First-principles data

When Mn on Si's site in 4H-SiC (space group P63mc) (in its lowest form at each charge) is calculated with DD-r²SCAN (remark: not checked against measurements), the lowest principal value of the elastic dipole (positive if it expands the crystal) (charge 0) is 2.0 eV, the middle principal value of the elastic dipole (positive if it expands the crystal) (charge 0) is 2.0 eV and the highest principal value of the elastic dipole (positive if it expands the crystal) (charge 0) is 10.5 eV.
When an O atom (neighbours Ga at 1.81 Å (which has 4 O), Zn at 1.94 Å (4 O), Ga at 1.98 Å (4 O); 2.94 Å from the defect) at an O vacancy (charge 0; the missing O was bonded to 1 In, 1 Ga and 2 Zn; nearest metals Ga at 1.6 Å, Zn at 1.7 Å, In at 2.4 Å, Zn at 2.6 Å and Zn at 3.3 Å) in amorphous InGaZnO_x (In/Ga/Zn molar ratio 1/1/4) is calculated with r²SCAN (remark: such values missed their lab check; a learned potential made the glass), the quadrupole coupling C_Q of ¹⁷O is 4.92 MHz and the field-gradient asymmetry η is 0.33.
When the reaction Al-N + H2 → Al-H + H-N of one molecule with one Al-N bond in amorphous AlN (at one 2.06 Å bond picked as typical, with the attacked Al bonded to 4 N, and the leaving N to 5 Al at angles of 90°, 96°, 110° and 154° to the bond) is calculated with r²SCAN on r²SCAN+rVV10 geometries (remark: the same calculation in r2SCAN+rVV10 missed its lab check on reaction energies; a learned potential made the glass; other bonds change too; the search is unsure in glasses with a metal; the molecule falls apart with no barrier; includes a lasting rearrangement of the glass), the reaction energy (from the free gas and the empty glass, negative if favourable) is 1.51 eV.
When SiF2CH3(ads) → CH3(ads) + SiF2(ads) on NbSi2(10-12) with Si termination is calculated with rev-vdW-DF2 (remark: not checked against measurements), the reaction energy (each species adsorbed separately) is -0.03 eV.